Calculated properties

rhombohedral Cu3Cs3As2 (R-3m, No. 166) was studied in DFT-PBE, where its mass density equals 4.86 g/cc and its cohesive energy E_c equals 2.61 eV atom⁻¹.
Within linear response in LDA, Ni2Al2Si (P3m1) is found to have a maximum Stoner product Iχ_0 of 0.37.
monoclinic Ir2RhMnSi2 (Pm, No. 6) was studied in DFT (r2SCAN), where its total magnetic moment per atom equals 0.00 μ_B/atom.
Within DFT (r2SCAN), Li4CdN2 (Immm) is found to have a G of 22 GPa and an elastic modulus of 57 GPa.